When substitutional titanium on the hafnium site complexed with substitutional lutetium on the hafnium site in monoclinic hafnium oxide (P21/c) (charge 0, spin 1/2, about C1 symmetry, nucleus: Ti with 7 O at 1.82 to 2.24 Å, part of the defect, 2.08 Å from the atom with the most spin) is calculated with DD-PBE0 on HSE06 geometries, the local spin population from Voronoi analysis is -0.034 electrons.
We ran r2SCAN on HSE06 geometries on an interstitial oxygen atom complexed with substitutional sulfur on the carbon site in 4H-silicon carbide (4H polytype, charge +1, spin 1/2, on the quasi-cubic site of C, about C1 symmetry, nucleus: Si with 4 C at 1.80 to 1.89 Å, 1.8 Å from the atom with the most spin) (remark: this charge is never the stable one) and found that its local spin population from Voronoi analysis is 0.016 electrons.
When selenium on a lattice site complexed with gallium on a lattice site in silicon (Si) (charge 0, spin 1/2, about C3v symmetry, nucleus: Se with 3 Si at 2.49 Å and 1 Ga at 2.63 Å, part of the defect, 2.49 Å from the atom with the most spin) is calculated with DD-PBE0 on HSE06 geometries (remark: probably depends on the cell's size), the local spin population from Voronoi analysis is 0.038 electrons.
When substitutional technetium on the zirconium site in m-zirconia (charge +2, spin 1/2, about C1 symmetry, nucleus: Zr with 7 O at 2.04 to 2.27 Å, 3.44 Å from the atom with the most spin) is calculated with r2SCAN on HSE06 geometries, the local spin population from Voronoi analysis is 0.006 electrons.